First-principles data

[hybrid DFT (HSE06)] TlSr8Cu15O16 [C2/m]: computed fundamental gap including spin–orbit effects = 2.21 eV, theoretical density = 5.60 g/cc, E_hull (compound itself excluded from the hull) = 37 meV atom⁻¹
[r2SCANh] LuNb8O48Sb7Ti8 [P1, triclinic]: computed fundamental gap including spin–orbit effects = 3.31 eV, theoretical density = 5.54 g/cc, E_hull (compound itself excluded from the hull) = 23 meV atom⁻¹
[hybrid DFT (HSE06)] Cu12MgSc12Se36Sr11 [Imm2, orthorhombic]: computed fundamental gap including spin–orbit effects = 1.42 eV
[hybrid DFT (HSE06)] Al5La2O24Sr6Ta3 [R-3m, rhombohedral]: computed fundamental gap including spin–orbit effects = 5.02 eV, theoretical density = 6.69 g/cc, E_hull (compound itself excluded from the hull) = 22 meV atom⁻¹
[r2SCANh] AsIn16O48Sc15 [R3, rhombohedral]: computed fundamental gap including spin–orbit effects = 3.22 eV, theoretical density = 5.73 g/cc, E_hull (compound itself excluded from the hull) = 56 meV atom⁻¹
[hybrid DFT (HSE06)] Pb7SnTe8 [Fm-3m]: computed fundamental gap including spin–orbit effects = 0.00 eV
[HSEsol] Ga15AlTe8Se32 [I-4]: computed fundamental gap including spin–orbit effects = 2.21 eV, theoretical density = 5.33 g/cc, E_hull (compound itself excluded from the hull) = 1 meV atom⁻¹
[r2SCAN+U] BaSr3Ca4Co4(PO4)8 [P1]: computed fundamental gap including spin–orbit effects = 3.53 eV